{"formula": "the aqueous cleavage of the B-N bond of B(OH)2-NHBH2 (a cluster model of boron nitride) by HF with H3O⁺", "case": "3 further explicit waters, etchant at 1 mol/L, its parts already together, associative path", "xc": "ωB97M-V/C-PCM//B3LYP-D4", "remark": "this method missed its lab check", "Gibbs energy barrier at 25 °C (largest rise from the reactants or any minimum reached first) [kJ/mol]": 63.7, "log10 of the Eyring rate per bond in s⁻¹ (25 °C, 1 mol/L of preassociated etchant)": 1.6}
{"formula": "water-induced Ge–Si bond scission in aqueous Ge(SiH₃)₃-SiH₃ (a molecular model of SiGe)", "case": "in neat water with 3 additional explicit waters, direct route without adduct formation", "xc": "r2SCAN-D4/SMD//B3LYP-D4", "remark": "this method missed its lab check; ωB97M-V's barriers for Ge and SiGe are far above those from measured etch rates", "Gibbs energy barrier at 25 °C (largest rise from the reactants or any minimum reached first) [kJ/mol]": 215.5, "log10 of the Eyring rate per bond in s⁻¹ (25 °C, in pure water)": -25.0}
{"formula": "aqueous cleavage of the Si-O bond of Si(CH3)(OH)2-OSiH3 (a cluster model of a low-k organosilicate) by water (helped by F⁻)", "case": "explicit solvation by 3 further H2O, 1 mol dm⁻³ etchant, by an associative mechanism", "xc": "r2SCAN-D4/SMD//B3LYP-D4", "remark": "this method missed its lab check; a lower path may exist", "Gibbs energy barrier at 25 °C (largest rise from the reactants or any minimum reached first) [kJ/mol]": 93.9, "log10 of the Eyring rate per bond in s⁻¹ (25 °C, 1 mol/L of etchant)": -3.7}
{"formula": "aqueous reaction of water with SiF₃-N(SiH₃)₂ (a model cluster for silicon nitride) that breaks the Si–N bond with the help of H₂PO₄⁻", "case": "explicit solvation by 3 further H2O, 1 mol dm⁻³ etchant, by an associative mechanism", "xc": "ωB97M-V/SMD//B3LYP-D4", "remark": "this method missed its lab check; another path, with a much lower barrier, may be taken instead; ωB97M-V's Si-N barriers are far below those from measured etch rates", "Gibbs energy barrier at 25 °C (largest rise from the reactants or any minimum reached first, even off the path) [kJ/mol]": 44.6, "log10 of the Eyring rate per bond in s⁻¹ (25 °C, 1 mol/L of etchant)": 5.0}
{"formula": "aqueous cleavage of the Sb-O bond of Sb(OH)2-OSb(OH)2 (a cluster model of the native oxide of a III-V compound of Sb) by acid hydrolysis with H3O⁺", "case": "microsolvated by 3 extra waters, 1 mol/L etchant, associative route, not the most favorable path found", "xc": "ωB97M-V/SMD//B3LYP-D4", "remark": "this method missed its lab check; rough, as a constrained structure stands in for a saddle; probably too high, as the hydronium must stay beside the bond", "Gibbs energy barrier at 25 °C (largest rise from the reactants or any minimum reached first) [kJ/mol]": 26.5}
{"formula": "the aqueous cleavage of the Si-O bond of SiF3-OSi(OSiH3)3 (a cluster model of SiO2) by H3PO4", "case": "3 further explicit waters, etchant at 1 mol/L, an alternative to the lowest path found, associative path", "xc": "ωB97M-V/SMD//B3LYP-D4", "remark": "this method missed its lab check", "Gibbs energy barrier at 25 °C (largest rise from the reactants or any minimum reached first) [kJ/mol]": 53.9}
{"formula": "oxidation of the Si-Ge bond in the SiGe cluster model Si(GeH₃)₃-GeH₃ by aqueous peracetic acid", "case": "microsolvated by 3 additional waters, 1 mol/L etchant, concerted oxidation", "xc": "LC-ωPBE-D3(BJ)/SMD//B3LYP-D4", "remark": "this method missed its lab check; ωB97M-V's barriers for Ge and SiGe are far above those from measured etch rates", "Gibbs energy barrier at 25 °C (largest rise from the reactants or any minimum reached first) [kJ/mol]": 152.2, "log10 of the Eyring rate per bond in s⁻¹ (25 °C, 1 mol/L of etchant)": -13.9}
{"formula": "OH⁻-mediated Si–N bond scission in the SiBN model cluster Si(OH)₃-NHBH₂ in water", "case": "explicit solvation by 3 further H2O, 1 mol dm⁻³ etchant, by an associative mechanism", "xc": "LC-ωPBE-D3(BJ)/SMD//B3LYP-D4", "remark": "this method missed its lab check; ωB97M-V's Si-N barriers are far below those from measured etch rates", "Gibbs energy barrier at 25 °C (largest rise from the reactants or any minimum reached first) [kJ/mol]": 79.5, "log10 of the Eyring rate per bond in s⁻¹ (25 °C, 1 mol/L of etchant)": -1.1}